First-principles data

rev-vdW-DF2 gives CH3C(CH2)N/NiAl(110) with mixed Al/Ni termination (remark: this method missed its lab check) a formation energy relative to CH4(g), NH3(g) and H2(g) of 2.68 eV. r2SCAN+rVV10//rev-vdW-DF2 predicts that BHBr(a) → BBr(a) + H(a) on the Mo(110) facet (remark: not checked against measurements) has a ΔE_rxn (species adsorbed separately) of -0.12 eV. ωB97M-V//ωB97X-D3(BJ) predicts that gaseous SeEt2 (name: diethylselenium) (remark: the ion is at best metastable) has a Se 4p character of the excess-electron orbital in the fragmented anion of 94 % and an rms radius of the added electron's orbital after fragmentation of the anion of 1.6 Å. ωB97M-V//ωB97X-D3(BJ) predicts that gaseous SiI3 (name: triiodosilyl radical) has an I(5p) character of the attached electron's orbital at the anion's equilibrium geometry of 50 %, a Si(3p) character of the attached electron's orbital at the anion's equilibrium geometry of 25 %, a Si(3s) character of the attached electron's orbital at the anion's equilibrium geometry of 23 % and an RMS radius of the excess-electron orbital in the relaxed anion of 2.4 Å. PBE0-D3(BJ)//ωB97X-D3(BJ) predicts that the gas-phase dissociative ionization e⁻ + NbF4(NCO) → NbF3(NCO)⁺ + F + 2 e⁻ (remark: not checked against measurements) has a thermodynamic threshold energy at 0 K of 12.77 eV. rev-vdW-DF2 on r2SCAN+rVV10 geometries gives the reaction Al-O + CH3OH → Al-OCH3 + H-O of one molecule with one Al-O bond in vitreous Al2O3 (one bond chosen for a low-lying TS, d(Al–O) = 2.08 Å, ∠Al–O–Al = 88° and 125° from this bond, 5 O on the attacked Al, 3 Al on the leaving O) (remark: barely checked against measurements; a learned potential made the glass; other bonds change too; probably about 0.2 eV too low, to judge by coupled cluster on molecules; the search is unsure in glasses with a metal; next to no barrier is left with zero-point energy; the attacked bond doesn't fully break; a higher saddle may lie on the way) a reaction barrier measured from the molecule's most stable state beside the bond of 0.03 eV. DFT (r2SCAN) predicts that an O atom (bonded to 2 In and 2 Zn; 3.48 Å from the defect) at interstitial H (charge +1; as a hydroxyl; nearest metals Ga at 2.5 Å, Zn at 2.5 Å, Ga at 2.7 Å, Ga at 3.4 Å and In at 3.4 Å) in amorphous InGaZnO4 quenched at 270 K/ps (remark: not checked against measurements; a learned potential made the glass; without the cell's charged background, about 0.2 eV higher per unit of positive charge; with the core hole its sign may differ) has an O 1s XPS binding energy shift (initial-state approximation) referenced to the mean of all O sites in the defect-free film of -0.53 eV and an initial-state ΔBE(O 1s) vs. the same atom without the defect of 0.16 eV. r2SCAN+rVV10 predicts that the band of the antisymmetric Si-C stretch of CH3 bonded to Si (mixed with the rock of CH3 bonded to Si; one mode per cell) at the reacting site after the step Si-H* + SiMe3(NMe2) → Si-SiMe3* + HNMe2 on Si(110):H with one H on every atop site (1.3 nm² per periodic cell) (remark: the product may have lower forms) has a harmonic vibrational wavenumber ν̃ of 688 cm^-1 and a harmonic frequency with H replaced by D of 547 cm^-1. ωB97M-V//ωB97X-D3(BJ) predicts that the gas-phase dissociation BBr3(OMe2)⁺ → BBr2(OMe2)⁺ + Br (remark: not checked against measurements) has a dissociation energy D_0 of 0.28 eV. DFT (r2SCAN) gives an iridium-on-hafnium substitution (Ir_Hf) in monoclinic hafnium oxide (total spin moment of 1 μB in the 0 charge state and 0 μB in the -1 charge state) (remark: such values missed their lab check) a photoluminescence linewidth at 0 K for recombination of a conduction-band electron with the defect in charge state 0 of 0.49 eV. r2SCAN+rVV10 predicts that the reaction Hf(NMe2)4 → C8H23HfN4* + H* (by C-H scission; Hf(NMe2)4 = tetrakis(dimethylamido)hafnium) at a full inhibitor layer of benzenethiol (bound by PhSH → C6H5S* + ½ H2; 5.4 per nm²), less one molecule per cell, on bare (111) face of copper (in-plane cell area 1.48 nm²) (remark: not checked against measurements; a product has no bond to the surface, and might desorb; a surface atom is drawn up, over an unknown barrier; the inhibitors move aside, over an unknown barrier) has a reaction energy from the separated reactants to the adsorbed products of 1.76 eV. ωB97X-D3(BJ) gives the reactant complex of the gas-phase protolysis Ni(acac)2 + HCl → Ni(acac)Cl + Hacac (triplet; Hacac: acetylacetone (enol), acac: acetylacetonate) a total Hirshfeld charge of the reactant 1 fragment of 0.10 e and a net spin population on the first reactant fragment of 2.00. DFT (r2SCAN) gives NiSi (Pnma) (MnP-type structure, axes b < a < c, in shear on (101) along [010], other stresses relaxed) (remark: not well converged with the k-mesh, so an early peak may not be real) a true (Cauchy) shear stress when sheared by 1.4% of 1.82 GPa, a true (Cauchy) shear stress when sheared by 3.5% of 4.53 GPa, a true (Cauchy) shear stress when sheared by 7% of 8.77 GPa, a true (Cauchy) shear stress when sheared by 8.8% of 10.6 GPa, a true (Cauchy) shear stress when sheared by 10.5% of 12.2 GPa and a true (Cauchy) shear stress when sheared by 11.4% of 12.7 GPa. transition-state theory on r2SCAN+rVV10 predicts that the reaction O-H* + Ge2H6 → O-GeH3* + GeH4 on dried amorphous SiO2, with strained, exposed Si and 1.4 free OH per nm² (1.45 nm² cell, gas at 10 Pa) (remark: this method missed its lab check on sticking probabilities; one patch of a glass that a learned potential made; the slab has a lower form; with estimated vibrations) has a log10 of the forward prefactor in s⁻¹ at 250 °C, with the adsorbed state as the initial state of 11.2 and a log10 k_fwd (k_fwd in s⁻¹, adsorbed reactant) at 250 °C of -9.6. DLPNO-CCSD(T)/CBS//B3LYP-D4 plus ωB97M-V/SMD solvation predicts that Si–O bond cleavage in SiH3-OH by F⁻ in aqueous solution (3 added explicit waters, c(etchant) = 1 mol/L, along the associative path) (remark: this method missed its lab check; the change with temperature is unreliable; rough, as its top isn't a saddle) has a log10 of the pseudo-first-order Eyring rate constant per bond in s⁻¹ at 80 °C and 1 mol/L etchant of -0.8. DFT (LDA) gives Ga-substituted wurtzite Al0.67Sc0.33N (8.33% cation-site substitution) ((0001) film with εxx = εyy = +2% in the film plane, one Al28Sc16Ga4N48 SQS supercell, all dipoles reversed together via the layered hexagonal structure) a spontaneous polarisation along c, taken as half the switched charge of 92.7 μC/cm².